First-principles data

zinc-blende Ge₀.₅Si₀.₅, I_Ge
functional: hybrid DFT (HSE06)
remark: a charge may not be stable
lowest charge state that is stable: -1 e

β-silicon nitride, In_Si
functional: DD-RSH-CAM
remark: a lower state may be missing; the carriers may be the host's own; a charge may not be stable; a further charge may be stable; this method missed its lab check
lowest charge state that is stable: -3 e

HfO2 in Pca21, interstitial As
functional: r2SCAN with HSE06 band edges
remark: a lower state may be missing; the guest may have taken a host atom's site
lowest charge state that is stable: -3 e

MgO in Fm-3m, interstitial Cl
functional: hybrid DFT (HSE06)
remark: a lower state may be missing; a further charge may be stable; this method missed its lab check
lowest charge state that is stable: -1 e

bixbyite scandium oxide, Cu_Sc, Wyckoff 8a site, 6-fold coordinated by O, mean neighbour distance 2.12 Å
functional: hybrid DFT (HSE06)
remark: this method missed its lab check
lowest charge state that is stable: -2 e

normal spinel magnesium aluminate, Co_Mg
functional: DD-RSH-CAM
remark: a further charge may be stable; a charge may not be stable; this method missed its lab check
lowest charge state that is stable: -1 e

wurtzite aluminum nitride in P6₃mc, No. 186, Siᵢ
functional: hybrid DFT (HSE06)
remark: a lower state may be missing; this method missed its lab check
lowest charge state that is stable: -2 e

rhombohedral germanium telluride, Nᵢ
functional: r2SCAN+rVV10 with HSE06 band edges
remark: a charge may not be stable; a lower state may be missing; a further charge may be stable; this method missed its lab check
lowest charge state that is stable: -3 e

2H-tungsten diselenide in P6₃/mmc, No. 194, Ga_W
functional: r2SCAN+rVV10 with HSE06 band edges
remark: a charge may not be stable; this method missed its lab check
lowest charge state that is stable: -3 e

bixbyite indium oxide, Agᵢ
functional: DD-RSH-CAM
remark: a lower state may be missing; a further charge may be stable; this method missed its lab check
lowest charge state that is stable: 0.00 e

rutile (titanium dioxide), Coᵢ
functional: DD-RSH-CAM
remark: a lower state may be missing; a further charge may be stable; this method missed its lab check
lowest charge state that is stable: 0.00 e

sinoite (disilicon dinitride oxide), Pd_Si
functional: r2SCAN with HSE06 band edges
remark: a further charge may be stable
lowest charge state that is stable: -4 e